DFT results

According to r²SCAN, Cu2BN (space group P-3m1, No. 164) has a Drude plasma frequency for E ∥ a of 6.61 eV, a b-axis plasma frequency of 6.61 eV and a ħω_p,c of 0.03 eV. According to r²SCAN+rVV10, MgInN2 (space group I-42d, No. 122) has a Drude plasma frequency for E ∥ a of 2.65 eV, a b-axis plasma frequency of 2.65 eV, a ħω_p,c of 2.43 eV and a free-carrier plasma frequency along the direction where it is highest of 2.65 eV.